formula  method  remark  result
the gas-phase reaction CI → C + I  r²SCAN-D4//PBE0-D3(BJ)  -  DH_298 (bond dissociation enthalpy) 283.4 kJ mol⁻¹
gas-phase reaction Pb(OH) → Pb + OH  ωB97M-V//PBE0-D3(BJ)  not checked against measurements; spin-orbit coupling is treated only roughly  DH_298 (bond dissociation enthalpy) 266.7 kJ mol⁻¹; ΔrG (298 K, 1 bar) 240 kJ mol⁻¹; ΔrG (500 K, 1 bar) 221 kJ mol⁻¹; ΔrG (700 K, 1 bar) 202 kJ mol⁻¹
gas-phase reaction MoCl5(OMe) → MoCl5 + OMe  r²SCAN-D4//PBE0-D3(BJ)  not checked against measurements  DH_298 (bond dissociation enthalpy) 208.3 kJ mol⁻¹
gas-phase reaction CoCp(C2H4)(CO) → CoCp(C2H4) + CO  CCSD(T)//PBE0-D3(BJ)  a large T1 diagnostic  DH_298 (bond dissociation enthalpy) 160.9 kJ mol⁻¹
gas-phase reaction Sc(iBu)Cl2 → ScCl2 + iBu  CCSD(T)//PBE0-D3(BJ)  not checked against measurements  DH_298 (bond dissociation enthalpy) 304.7 kJ mol⁻¹
the gas-phase reaction TiF4(NHMe2) → TiF4 + HNMe2  ωB97M-V//PBE0-D3(BJ)  not checked against measurements  DH_298 (bond dissociation enthalpy) 91.6 kJ mol⁻¹; ΔrG (298 K, 1 bar) 45 kJ mol⁻¹; ΔrG (500 K, 1 bar) 12 kJ mol⁻¹; ΔrG (700 K, 1 bar) -20 kJ mol⁻¹
the gas-phase reaction GeMe3(CF3) → GeMe3 + CF3  ωB97M(2)//PBE0-D3(BJ)  -  DH_298 (bond dissociation enthalpy) 350.8 kJ mol⁻¹
gas-phase reaction AgCl → Ag + Cl  ωB97M-V//PBE0-D3(BJ)  -  DH_298 (bond dissociation enthalpy) 326.7 kJ mol⁻¹; ΔrG (298 K, 1 bar) 299 kJ mol⁻¹; ΔrG (500 K, 1 bar) 280 kJ mol⁻¹; ΔrG (700 K, 1 bar) 261 kJ mol⁻¹
the gas-phase reaction ScEtCl2 → ScCl2 + Et  PBE0-D3(BJ)  not checked against measurements  DH_298 (bond dissociation enthalpy) 269.9 kJ mol⁻¹; reaction entropy ΔSr (298 K, 1 bar) 173 J/(mol K)
gas-phase reaction PMe2 → PMe + Me  PBE0-D3(BJ)  -  DH_298 (bond dissociation enthalpy) 284.6 kJ mol⁻¹; reaction entropy ΔSr (298 K, 1 bar) 145 J/(mol K)
gas-phase reaction Ti(OSiMe3)4 → Ti(OSiMe3)3 + OSiMe3  r²SCAN-D4//PBE0-D3(BJ)  not checked against measurements  DH_298 (bond dissociation enthalpy) 492.0 kJ mol⁻¹
gas-phase reaction ZrCl2(NMe2)2 → ZrCl2(NMe2) + NMe2  ωB97M-V//PBE0-D3(BJ)  not checked against measurements  DH_298 (bond dissociation enthalpy) 369.0 kJ mol⁻¹; ΔrG (298 K, 1 bar) 315 kJ mol⁻¹; ΔrG (500 K, 1 bar) 278 kJ mol⁻¹; ΔrG (700 K, 1 bar) 241 kJ mol⁻¹
gas-phase reaction WCl5(NCO) → WCl5 + NCO  ωB97M(2)//PBE0-D3(BJ)  not checked against measurements; spin-orbit coupling is treated only roughly  DH_298 (bond dissociation enthalpy) 252.1 kJ mol⁻¹
gas-phase reaction Ge(NEtMe)4 → Ge(NEtMe)3 + NEtMe  ωB97M-V//PBE0-D3(BJ)  not checked against measurements  DH_298 (bond dissociation enthalpy) 313.3 kJ mol⁻¹; ΔrG (298 K, 1 bar) 245 kJ mol⁻¹; ΔrG (500 K, 1 bar) 199 kJ mol⁻¹; ΔrG (700 K, 1 bar) 154 kJ mol⁻¹
the gas-phase reaction ZnMe(SiH3) → ZnMe + SiH3  ωB97M(2)//PBE0-D3(BJ)  -  DH_298 (bond dissociation enthalpy) 293.3 kJ mol⁻¹
the gas-phase reaction Si(SiH3)(OMe)3 → Si(OMe)3 + SiH3  ωB97M-V//PBE0-D3(BJ)  -  DH_298 (bond dissociation enthalpy) 340.7 kJ mol⁻¹; ΔrG (298 K, 1 bar) 294 kJ mol⁻¹; ΔrG (500 K, 1 bar) 261 kJ mol⁻¹; ΔrG (700 K, 1 bar) 229 kJ mol⁻¹